Simulation summary

* 2H-AlN, Ca substituting for Al next to a vacancy on the Al sublattice: PBE0 (remark: Ca_Al–v_Al(+1) can rearrange into a lower defect; the host may rearrange around Ca_Al–v_Al(+1); the host may rearrange around Ca_Al–v_Al(0); Ca_Al–v_Al can rearrange into a lower defect) (1+/0) donor level above the valence band 1.75 eV